Q: What does PET-OMat-S (machine-learned potential) give for Ag$_4$Rh (I4/m, tetragonal) (+2.4% strain along [001], no Poisson relaxation)?
A: The strain energy is 3.925 meV per atom and the σ (uniaxial, tension positive) is 3.015 GPa.

Task: estimate the r²SCAN+D3(BJ) result for ZnHgMg$_2$Te$_4$ (Pmm2, orthorhombic) (under biaxial strain of -0.8% in the (100) plane).
Answer: strain energy 0.935 meV per atom and ⟨σ$_∥$⟩ (tension positive) -0.582 GPa

Task: estimate the r²SCAN+SOC result for cassiterite (tin dioxide) (biaxially strained by -3.6% in the (100) plane, cell otherwise fixed).
Answer: strain energy 50.67 meV per atom and ⟨σ$_∥$⟩ (tension positive) -19.12 GPa

Task: estimate the DFT (r2SCAN) result for BiTaNa$_2$O$_6$ (R3, rhombohedral) (biaxially strained by +1.6% in the (10$\bar{1}$0) plane, cell otherwise fixed).
Answer: strain energy 6.190 meV per atom and ⟨σ$_∥$⟩ (tension positive) 4.825 GPa

Q: What does DFT (PBEsol) give for anatase (titanium dioxide) (under biaxial strain of -2% in the (100) plane)?
A: The strain energy is 9.631 meV per atom and the ⟨σ$_∥$⟩ (tension positive) is -6.851 GPa.

Task: estimate the DFT (r2SCAN) result for SnMgPb$_2$Se$_4$ (P2/m, monoclinic) (uniaxial [010] strain of +0.75%).
Answer: strain energy 0.295 meV per atom and σ (uniaxial, tension positive) 0.474 GPa

Task: estimate the DFT (PBEsol) result for ZnMoN2 (P63/mmc) (-1.5% biaxial strain in the (10-10) plane).
Answer: strain energy 7.521 meV per atom and ⟨σ$_∥$⟩ (tension positive) -8.526 GPa

Task: estimate the DFT (PBEsol) result for Mg3V2O8 (Cmce) (+2.4% uniaxial strain along [001]).
Answer: strain energy 3.034 meV per atom and σ (uniaxial, tension positive) 3.640 GPa